DFT results

* AgIn2Te3I [Cm], (010) slab, 4.4-Å-thick slab: DFT (r2SCAN) CBM depth below vacuum 3.68 eV
* BaIrNiAs2 [I-4m2]: r²SCAN-L density of states N(E) averaged over approximately EF ± 0.2 eV 0.920 states/eV per atom
* Co3Cu3Sn2 [Pmmm]: BEEF-vdW calculated bandgap 0.00 eV
* TiTa2Ru5Al2 [P4/mmm]: DFT (r2SCAN) a-axis lattice constant 3.091 angstrom, unit-cell edge length c 15.24 angstrom
* SrCu2O3 [Pmmn], calcium at the strontium position, 1 out of 8: r²SCAN+D4 density of states N(E) averaged over approximately EF ± 0.4 eV 0.298 states/eV per atom
* HfAuIn [P-6m2]: WC (remark: doubtful) density of states N(E) averaged over approximately EF ± 0.4 eV 0.488 states/eV per atom
* Tl3CoCl5 [I4/mcm], neutral vacancy on the thallium sublattice (10-fold site), 36-atom simulation cell: ωB97X (remark: doubtful: the cell's symmetry or starting geometry may have kept it from a lower structure) calculated max. energy gap near EF 4.259 eV, maximum spin magnetic moment on a single atom 2.620 Bohr magnetons
* SrCuP [P6_3/mmc], tin at the phosphorus position, 1 out of 8: DFT (r2SCAN) a-axis lattice constant 4.145 angstrom, unit-cell edge length c 8.672 angstrom, mean dopant-site bond length (CN = 3) 2.557 angstrom, atomic volume change ΔΩ/Ω0 3.736 %
* Nb4NiInC2 [P-6m2], neutral native niobium interstitial, 32-atom host supercell, chemical potentials taken from the elemental phases: DFT-PBEsol ΔEf 7.55 eV
* CaIr2GaSi [P4/nmm], (100) slab, 4.1-Å-thick slab: DFT (r2SCAN) mean nearest-neighbour distance 2.462 angstrom, film thickness (nucleus to nucleus) 2.226 angstrom, shortest interatomic distance 2.315 angstrom
* Pd2BiO4 [P-1], platinum at the palladium position (site 3 of 4), 1 out of 8: DFT (r2SCAN) substitution energy E_sub 0.15 eV
* Hf5C4N [Immm]: r²SCAN+SOC (remark: doubtful: it includes the strain energy of another functional's geometry) ΔEf -1.35 eV per atom